DFT results

Formula, Space group, Case, Functional, Remark, Result
BiCsO3, Pm-3m, "-2.4% uniaxial strain along [001], other dimensions held", PET-OMat-S (machine-learned potential), -, strain energy 5.904 meV atom⁻¹; applied uniaxial stress (σ > 0 for tension) -4.791 GPa
SnAgF6, P-1, +1.5% biaxial strain in the (001) plane, SevenNet-l3i5 (machine-learned potential), doubtful: it relaxed to a cell whose proportions differ from the given one's by over 8%, strain energy 0.276 meV atom⁻¹; ⟨σ∥⟩ (tension positive) 0.172 GPa
antiperovskite NiFe3N, -, -0.75% uniaxial strain along [110], DFT-LDA, doubtful: it includes the strain energy of another functional's geometry, strain energy -2.187 meV atom⁻¹
ordered NbAs0.25P0.75, C2, -3% uniaxial strain along [010], MACE-MPA-0 (machine-learned potential), -, strain energy 10.19 meV atom⁻¹; applied uniaxial stress (σ > 0 for tension) -6.795 GPa